Simulation summary

## Si₂GeO₆ (C2)
GGA-PBEsol results
remark: doubtful
mean separation ⟨d⟩ between germanium and its 4 closest neighbors: 1.741 Å